Calculated properties

AM05 predicts that palladium iron oxide (PdFeO2) (space group R-3m) has a DOS within ~0.2 eV of EF of 1.109 states/eV per atom, an avg. Fermi velocity vF of 1.535 10⁵ m/s and a spin polarisation near the Fermi level of -58.13 %.
PBEsol gives Ni6BBi2 (space group Fm-3m) (ε_[110] = -1%, uniaxial) a DOS within ~0.2 eV of EF of 0.885 states/eV per atom, a strain-induced change in total energy of 0.181 meV/atom and a σ_uniaxial (tensile > 0) of -0.572 GPa.
vdW-DF predicts that strontium indium oxide (Sr6In2O) (space group Fm-3m) has a DOS within ~0.2 eV of EF of 1.206 states/eV per atom.
MS-B86bl gives tin telluride (SnTe2) (space group P6_3mc) a DOS within ~0.2 eV of EF of 0.431 states/eV per atom.
rSCAN gives Ir8Ag intermetallic (space group I4/mmm) a DOS within ~0.2 eV of EF of 1.083 states/eV per atom.
PBEsol predicts that HfTa4N4 (space group I4/m) has a DOS within ~0.2 eV of EF of 0.423 states/eV per atom.
rev-vdW-DF2 gives W2VS4Te2 (space group P3m1) a DOS within ~0.2 eV of EF of 0.277 states/eV per atom, a spin polarisation near the Fermi level of -27.95 % and a maximum local spin moment of 0.636 μB.
PBEsol predicts that palladium silicide (PdSi2) (space group Fm-3m) has a DOS within ~0.2 eV of EF of 0.307 states/eV per atom, an avg. Fermi velocity vF of 7.869 10⁵ m/s and an energy relative to the C2/m phase of -7.14 meV/atom.
r2SCAN gives BaCdMnZn2As2O2 (space group I4mm) (on the lattice of BaSrMnZn2As2O2) a DOS within ~0.2 eV of EF of 0.122 states/eV per atom, a spin polarisation near the Fermi level of 35.72 % and a maximum local spin moment of 4.239 μB.
PBEsol predicts that LaIrPb2 intermetallic (space group Cmcm) has a DOS within ~0.2 eV of EF of 0.558 states/eV per atom.
PBEsol gives Zr2Ir2SnAl intermetallic (space group P-6m2) a DOS within ~0.2 eV of EF of 0.598 states/eV per atom.
HSE06 gives copper silicide (CuSi) (space group F-43m) a DOS within ~0.2 eV of EF of 0.511 states/eV per atom and an avg. Fermi velocity vF of 10.72 10⁵ m/s.